Computed values

We ran HISS on C replacing Si near the interface between nitrided SiO2 and the 4H-SiC(11-20) substrate (4H-SiC side of interface 1, 2.3 Å deep, C_3N_1 site) (remark: one site in one model; the same calculation in HSE06 missed its lab check) and found that its transition level above valence band of 4H-SiC (+1/0) is 0.02 eV.